| Crystal | Symmetry | System | Method | Remark | Result |
|---|---|---|---|---|---|
| dissociation of adsorbed CH₃CH₂I into adsorbed CH₃CHI and H on CH₂CHCH₂-precovered Ir(111) (2.9 CH₂CHCH₂ per nm²) | - | supercell area of 1.03 nm² | harmonic transition-state theory on RPBE//rev-vdW-DF2 | the layer rearranges into a higher form than its reference, and a lower one may exist | log10 of the reverse rate coefficient in s⁻¹ per surface site at 300 °C, for unit coverages of the reacting species 4.7 |
| indium zinc oxide (amorphous, 5 In per 1 Zn) | - | O atom (bonded to 4 In; 2.97 Å from the defect) at interstitial H (charge -1; as a hydroxyl; nearest metals Zn at 2.3 Å, Zn at 2.6 Å, In at 2.7 Å, In at 2.7 Å and In at 3.0 Å) | r²SCAN | such values missed their lab check; a learned potential made the glass; it may ionize in a larger cell; metals trap two of the electrons, and in HSE06 such forms are almost never as stable as charge +1; includes a lasting rearrangement of the glass; the sign means little, as η is near 1 | ¹⁷O C_Q 2.45 MHz; quadrupolar asymmetry 0.94 |
| cubic boron nitride | - | native N interstitial, charge 0, D2 but nearly D2d symmetry, atom: the defect's N, with 1 N and 2 B as neighbours | r²SCAN | - | highest local vibrational mode (LVM) frequency with only this atom allowed to move 1305 cm^-1; middle principal Einstein frequency of the atom with the rest of the lattice held fixed 1050 cm^-1; Einstein wavenumber along the softest principal axis (all other atoms fixed) 528 cm^-1 |
| Si(100)-(2×1), with one Cl on each dimer atom | - | etch step (*O)2(*SiCl)SiCl + Cl(g) → (*O)(*SiCl)SiCl2 + *O• (Cl• breaking the Si-O back bond, from the Si side; O inserted in two of its back bonds), 1.18 nm² cell | r2SCAN+rVV10 | this method missed its lab check on barriers; a lower path may exist; any barrier to the etchant's arrival is left out; its electronic state is in doubt; other bonds change too; semilocal DFT tends to lower or remove radicals' barriers; the saddle covers only a later part of the step | energy barrier from the start of the reaction path 0.23 eV |
| titanium carbosilicide | P6₃/mmc | Be diffusion via vacancies, occupying the Si lattice site, associated with a missing Si atom | r²SCAN | - | Bader charge on Be at the saddle point -0.03 e; Be magnetic moment at the saddle point 0 μ_B; defect relaxation volume in the saddle-point configuration 0.2 Å³; nearest beryllium-silicon distance at the transition state 2.26 Å; nearest beryllium-titanium distance at the transition state 2.49 Å |
| H/Ge(111) at 1 ML coverage (one H atop each surface Ge) | - | band of the antisymmetric C-H stretch of CH3 bonded to N (the lower in wavenumber of 2 such; 9 modes per cell) at the reacting site after the step Ge-H* + Hf(NMe2)4 → Ge-Hf(NMe2)3* + HNMe2, 1.2 nm² surface cell | rev-vdW-DF2 | not checked against measurements; the product may have lower forms | IR intensity per cell from the dynamic dipole normal to the surface 110 km/mol |
| cubic diamond (carbon) | - | substitutional Hg dopant, charge -1, spin 1/2, about C3v symmetry, nucleus: Hg with 4 C at 1.92 to 1.96 Å, part of the defect, 1.96 Å from the atom with the most spin | DD-PBE0 on HSE06 geometries | - | spin density integrated over the atom's Voronoi cell 0.157 electrons |
| amorphous Ga₂O₃ (a-Ga₂O₃) | - | O atom (bonded to 4 Ga; 3.88 Å from the defect) at interstitial H (charge -1; as a hydroxyl; nearest metals Ga at 2.4 Å, Ga at 2.6 Å, Ga at 2.8 Å, Ga at 2.8 Å and Ga at 2.9 Å) | r²SCAN | not checked against measurements; a learned potential made the glass; metals trap two of the electrons; without the cell's charged background, about 0.2 eV higher per unit of positive charge; with the core hole its sign may differ | initial-state O 1s core-level shift (CLS) from the mean O binding energy in the defect-free film 0.46 eV; defect-induced initial-state shift in the O 1s binding energy of the same atom 0.05 eV |
| rock salt AlN with Li on 2.08% of the cation sites and Si on 4.17% of the cation sites | - | stress-free, one quasi-random Al45Si2LiN48 cell | r2SCAN+rVV10 | this method missed its lab check | relative energy with respect to the wurtzite phase 309.2 meV per formula unit |
| a Ga dangling bond (backed by three N) near the interface of SiO2 on the polar faces of Al0.25Ga0.75N | - | 0.6 Å into the Al0.25Ga0.75N from interface 1, the metal face, (0001), of Al0.25Ga0.75N against SiO2, total charge 0, reaction: among the atoms of Ga• + NH3, a step that breaks N-H and forms Ga-H | RPBE + transition-state theory with a kT/h prefactor | one path at one site in one model; a more direct path may be much lower; not checked against measurements | log10 of the forward rate constant (s⁻¹) from the ZPE-corrected barrier at 125 °C -3.0; log10 of the forward rate constant (s⁻¹) from the ZPE-corrected barrier at 400 °C 3.7 |
| Ag | Fm-3m | Cr on Ag's site at the 1/2⟨110⟩ edge dislocation, Burgers vector 1/2⟨110⟩, line along ⟨112⟩, glide plane (111), one defect per 9.9 Å of line | PBEsol | - | shortest interatomic distance to Cr in the bulk crystal 2.85 Å; Löwdin atomic charge on Cr (bulk) 0.24 e; m_Hirshfeld(Cr) in the bulk 3.73 μ_B |
| Mo₅Si₃-on-Mo₅Si₃(110) thermal ALD (Si-terminated starting surface, MoOCl₄ pulse then SiH₂I₂ pulse) | - | doses: 10 Pa for 2 s then 100 Pa for 10 s, with 5 s purges | a mean-field microkinetic model on rev-vdW-DF2 (worse than guessing on published processes) | this model missed its lab check; some by-products' volatility is assumed; saturation is unsure, as dense layers rebuild the surface; no growth of Mo5Si3, with solid SiO2 favoured; that may be false, as this functional puts deposition too far uphill | net Mo loading per cycle at T = 100 °C 0.00 atoms/nm²; net Si loading per cycle at T = 100 °C 0.00 atoms/nm²; net Mo loading per cycle at T = 200 °C 0.00 atoms/nm²; net Si loading per cycle at T = 200 °C 0.00 atoms/nm²; net Mo loading per cycle at T = 300 °C 0.00 atoms/nm²; net Si loading per cycle at T = 300 °C 0.00 atoms/nm² |
| zinc-blende SiGe | F-43m | interstitial Co, an ordered alloy, charge 0, spin 3/2, about Td symmetry | PBEsol on HSE06 geometries | not a gapped ground state in this method | total spin-up minus spin-down population of the Co atoms 1.51 electrons; total spin-up minus spin-down population of the Ge atoms 0.47 electrons; total spin-up minus spin-down population of the Si atoms 1.02 electrons |
| Zr_Si near the o-Hf₀.₅Zr₀.₅O₂(100)/a-SiO₂ interface | - | within a-SiO₂, 1.1 Å beyond interface 1, first shell of 4 O | HISS | one site in one model; involves a charge at which the stack's own anions bond to each other; the same calculation in HSE06 missed its lab check | spacing of the (q/q−1) and (q+1/q) charge transition levels, U_eff = ε(q/q−1) − ε(q+1/q), at q = +1 -1.12 eV |
| wurtzite ZnO with Cd on 8.33% of the cation sites | - | (0001) film at -3% biaxial strain, one quasi-random Zn44Cd4O48 cell, single domain | LDA | not checked against measurements; the gap is narrow, which makes responses unsure | C11 212 GPa; C12 143 GPa; C13 139 GPa; C33 292 GPa; C44 30 GPa |
| V-doped 2H-WSe₂ (P63/mmc, 12.5% of W sites substituted, 2.0×10²¹ cm⁻³) | - | periodically doped bulk layered solid, neutral dopants, cell held at the pristine r2SCAN+rVV10 size and shape, no spin-orbit interaction | LAK on r2SCAN+rVV10 geometries | not checked against measurements | majority-spin energy shift due to doping of the lowest-lying state of the split conduction band bottom -0.065 eV; spectral weight carried by the lowest component of the split majority-spin conduction band edge 27 %; doping-induced shift of the second-lowest majority-spin CBM sublevel 0.058 eV; spectral weight of level 2 (second-lowest in energy) of the split conduction band edge, majority spin 59 % |
| C₂H₆* dissociation to 2 CH₃* on the Al termination of NiAl(100) | - | - | rev-vdW-DF2 | this method missed its lab check | reaction barrier measured from the adsorbed reactant 2.10 eV; energy of the activated complex relative to the reactant in the gas phase 1.92 eV |
| wurtzite gallium mononitride | - | substitutional Ge impurity at the Ga site adjacent to a native N interstitial, spin-polarized, total moment 1 μB at charge state +1 and 0 μB at charge state 0 | DD-r2SCAN | - | trap level Et − Ev (1+/0) 2.07 eV; trap depth Ec − Et (1+/0) 1.62 eV |
| indium zinc oxide (amorphous, 1 In per 2 Zn) | - | Zn atom (bonded to 4 O; to 5 O without the defect; 2.11 Å from the defect) at an O vacancy with one H 2.5 Å away (charge -1; as H on metal; the missing O was bonded to 1 In and 3 Zn; the metals nearest to the vacant site are In at 1.6 Å, Zn at 1.8 Å, Zn at 1.8 Å, Zn at 2.1 Å and In at 3.4 Å) | r²SCAN | such values missed their lab check; a learned potential made the glass; it may ionize in a larger cell; metals trap two of the electrons, and in HSE06 such forms are almost never as stable as charge +1 | ⁶⁷Zn quadrupolar coupling constant C_Q -9.5 MHz; quadrupolar asymmetry 0.57 |
| polar orthorhombic (Pca2_1) Hf₀.₅Zr₀.₅O₂, Mg on 3.12% of cation sites, compensating O vacancies on 1.56% of O sites, uncompensated O vacancies on 1.56% of O sites | - | mechanically free, single Zr₁₆Hf₁₅MgO₆₂ SQS, monodomain, long axis as 1, polarization as 3, sign of P taken from the fluorite reference | LDA | not checked against measurements | C44 81 GPa; C55 85 GPa; C66 123 GPa |
| gas-phase abstraction Cu(P(CH3)3)(acac) + NH2 → Cu(P(CH2)(CH3)2)(acac) + NH3 | - | acac: acetylacetonate | r2SCAN-D4//ωB97X-D3(BJ) | the same calculation in ωB97M-V missed its lab check on transition metals' reaction enthalpies | enthalpy change from reactants to products at 298 K -42.5 kJ/mol |
| the second transition state in the aqueous cleavage of the Si-O bond of Si(CH3)(OH)2-OSiH3 (a cluster model of a low-k organosilicate) by H2O2 (keeping its O-O bond) | - | 3 further explicit waters, etchant at 1 mol/L, associative path; at this point: H transfer | ωB97M-V/SMD//B3LYP-D4 | - | Si-O Wiberg bond order (bond to the leaving group) 0.40; charge of the central Si in Knizia's intrinsic atomic orbital scheme 1.77 e; IAO charge on the leaving O -0.90 e |
| non-crystalline GeSe | - | reaction Ge-Ge + NH3 → Ge-NH2 + H-Ge of one molecule with one Ge-Ge bond, averaged over 3 representative bonds | r2SCAN on r2SCAN+rVV10 geometries | the same calculation in r2SCAN+rVV10 missed its lab check on reaction energies; a learned potential made the glass; many such bonds gave no path; at some sites the attacked bond doesn't fully break; at some sites it includes a lasting rearrangement of the glass | energy of reaction from the separated gas molecule and glass, negative when energetically favored 1.99 eV |
| SiH2CH3 adsorbed on Si-terminated NiSi2(111) precovered with 1.7 PF3 per nm² | - | 1.15 nm² cell | optB88-vdW//rev-vdW-DF2 | the same calculation in rev-vdW-DF2 missed its lab check on clean surfaces; an adsorbed state may be short-lived | E_f [CH₄(g)/SiH₄(g)/H₂(g) reference] -0.65 eV; shift in adsorption energy vs. the clean surface (positive if weaker) -0.12 eV |
| P-substituted Si dangling bond back-bonded to two C and one N near the interface between nitrided SiO₂ and 4H-SiC(11-20) | - | 0.7 Å into the 4H-SiC from interface 2 | HSE06 | one site in one model; shallow levels aren't counted | stable charge state at the VBM of 4H-SiC 1 e; stable charge q for a Fermi energy at the 4H-SiC conduction-band edge 0.00 e |
| cubic gallium monophosphide | - | substitutional O impurity at the P site adjacent to a Ga vacancy defect, charge -1, spin 1/2, about C1 symmetry, nucleus: P with 3 Ga at 2.32 to 2.36 Å, 3.44 Å from the atom with the most spin | HSE06 | the isotropic part lacks core polarization | isotropic ³¹P hyperfine coupling constant 450 MHz; axial hyperfine parameter b of phosphorus-31 (with A∥ = a + 2b) 90.7 MHz |
| the aqueous cleavage of the Si-C bond of Si(OH)F2-CH3 (a cluster model of a low-k organosilicate) by F⁻ with NH4⁺ | - | 3 further explicit waters, etchant at 1 mol/L, its parts already together, associative path | ωB97M-V/SMD//B3LYP-D4 | this method missed its lab check | Eel(INT3, adduct) − Eel(separated reactants) -16.8 kJ/mol; electronic energy of the fourth transition state relative to the separated reactants (Si-C breaks and H transfer) 91.2 kJ/mol; ΔEel(separated reactants → product complex) -153.1 kJ/mol |
| Er:HfO₂ in the non-polar Pbcn phase, with Er on 6.25% of cation sites and compensating V_O on 1.56% of O sites | - | εxx = εyy = -2% referred to the polar phase's (001) plane, this phase's own lowest-energy orientation, one SQS realization, Hf₃₀Er₂O₆₃ | HSE06 on r2SCAN+rVV10 geometries | not checked against measurements | energy relative to the polar orthorhombic Pca2_1 film -9.5 meV per formula unit |
| NiF₂(110) facet | - | reaction Ni* + F* + HNMe2(g) → Ni(NMe2)* + HF(g) at a top Ni atom (originally bonded to 5 F), 1.20 nm² supercell | ωB97M-V//r2SCAN+rVV10 | not checked against measurements | reaction energy ΔE for taking up the ligand 1.39 eV |
| zinc blende gallium(III) antimonide | F-43m | substitutional W impurity at the Ga site, 1 × 10^20 defects per cm^3, each with charge +1 and 2 unpaired electrons, no phonon scattering by free carriers | r2SCAN + T-matrix and Boltzmann transport | this method missed its lab check on dopants that give free carriers; the defect's scattering is probably a little low; leaves out scattering by the defect's spin or reorientation | average defect scattering rate of 0.5 THz phonons from the force-constant difference alone 0.068 ns⁻¹; average defect scattering rate of 1 THz phonons from the force-constant difference alone 1.7 ns⁻¹; average defect scattering rate of 1.5 THz phonons from the force-constant difference alone 19 ns⁻¹; average defect scattering rate of 2 THz phonons from the force-constant difference alone 27 ns⁻¹; average defect scattering rate of 3 THz phonons from the force-constant difference alone 3.7 ns⁻¹ |
| aqueous HF₂⁻ etching of the Si–Si bond in Si(OH)₃-SiH₂PH₂, a cluster model of P-doped Si | - | 1 M etchant, 3 more waters treated explicitly, associative channel | DLPNO-CCSD(T)/CBS//B3LYP-D4 plus ωB97M-V/SMD solvation | this method missed its lab check | overall free-energy barrier ΔG‡ (25 °C, largest climb from the reactants or any earlier minimum) 59.9 kJ/mol; log10 of the Eyring rate constant per bond (s⁻¹) at 25 °C and 1 M etchant 2.3 |
| atomic N adsorbed on α-quartz SiO2(0001) with 9.7 F per nm² | - | coverage 0.70 per nm², reacted: NO (with O from the surface, on Si) | r2SCAN+rVV10 | not checked against measurements; other products may be lower | reactive adsorption energy from the gas (negative if exothermic) -0.56 eV |